Computed values

formula  space group  system  functional  remark  result
LiZrNbAg  Pmm2, orthorhombic  -  r2SCAN meta-GGA  -  near-Fermi-level density of states (DOS, window half-width ≈ 0.2 eV) 0.858 states/eV per atom
MgZnAs2O7  C2/m, monoclinic  ordered, space group C2, 67% unlike pairs  DFT (PBEsol)  doubtful: the cells may differ in a second way, such as a distortion that only some of them made, so their differences needn't come from the stated change  total energy with respect to the C2 configuration with 100% unlike-atom pairs -1.507 meV/atom
LaInGa  P-6m2  on the lattice of LaHgGa  DFT (PBE)  -  near-Fermi-level density of states (DOS, window half-width ≈ 0.2 eV) 0.612 states/eV per atom; Fermi-surface average of v_F 4.811 10⁵ m/s
chalcopyrite LiInSe2  -  -  DFT (PBE)  -  average volume per atom 27.1 A^3/atom
In6Se5S  -  sheet, -2% uniaxial strain along a shortest lattice vector  PBE+D3(BJ)  doubtful  conduction band minimum below the vacuum level 4.16 eV
ScTaSbP  P-6m2, hexagonal  under uniaxial strain of +1.2% in the [1-100] direction  DFT (PBE)  -  near-Fermi-level density of states (DOS, window half-width ≈ 0.2 eV) 0.396 states/eV per atom
W2CGe  R-3m, rhombohedral  -  PET-OMAD-S (machine-learned potential)  doubtful: it relaxed to a cell whose proportions differ from the given one's by over 8%  C11 180.9 GPa; C12 216.3 GPa; C13 238.4 GPa; C33 429.8 GPa; C44 1.75 GPa
Ba2LaCu3O7  Pmmm  -1.5% biaxial strain in the (001) plane  DFT (PBEsol)  doubtful  near-Fermi-level density of states (DOS, window half-width ≈ 0.4 eV) 0.330 states/eV per atom; total energy per atom referenced to zero strain 5.727 meV/atom
Sr2ZrSnO6  P4/mmm, tetragonal  -  RPBE  doubtful: it includes the strain energy of another functional's geometry  formation enthalpy -2.63 eV per atom
HgZnS2  P3m1, trigonal  -  DFT (PBE)  -  reciprocal of the direction-averaged inverse hole effective mass 0.230 mₑ
Cd2Zn3S5  R3m, rhombohedral  (0001) biaxial strain, ε = +2.4%  DFT (PBEsol)  -  effective mass of electrons 0.14 mₑ
Cr2Te3  R-3, rhombohedral  +1% biaxial strain in (11-20), no Poisson relaxation  DFT (PBEsol)  -  avg. NN distance r_NN 2.693 Å; minimum first-shell distance around Cr 2.686 Å; first-shell Cr bond distance (max.) 3.100 Å